First-principles data

Within DFT (r2SCAN), InCu2Y2 in P4/mbm is found to have a flat-surface solar absorptance of 41 %, a plasmonic figure of merit −ε′/ε″ at 300 nm of 0.47, a power reflection coefficient at 300 nm of 51 %, a luminous transmittance in daylight (10 nm film) of 34 %, a difference in %R between polarizations (λ = 300 nm) of 1 points and a middle principal plasma frequency normalised by the highest of 0.65. Ba2ReO5CN in P4mm was studied in r²SCAN+rVV10, where its theoretical energy band gap equals 2.3 eV. YTaO4 (yttrium orthotantalate) in Cmc2_1 was studied in DFT (r2SCAN), where its static relative permittivity equals 30. Within DFT (r2SCAN), CaNiGe in P4/nmm is found to have a V/N of 19 Å³ per atom. CdAg3Mg2La3 in Amm2 was studied in isotropic Eliashberg theory in r²SCAN, where its r2SCAN-based critical temperature within the isotropic Migdal–Eliashberg formalism equals 2.4 K. Zr2YN3 in I4/mmm was studied in DFT (r2SCAN), where its total magnetic moment per atom equals 0.0 μB per atom. CsAu (caesium auride) in P6_3/mmc was studied in DFT (r2SCAN), where its theoretical density equals 6.78 g/cc, its energy above the convex hull of competing phases equals 8 meV/atom, its energy of cohesion equals 2.41 eV atom⁻¹ and its DOS at E_F equals 0.33 per eV per atom. Experimentally, CsAu (CsCl type, Pm-3m) has a density of 7.065 g/cm³. Within r²SCAN+rVV10, 1T-silicon ditelluride in P-3m1 is found to have an E_form of 0.0 eV atom⁻¹.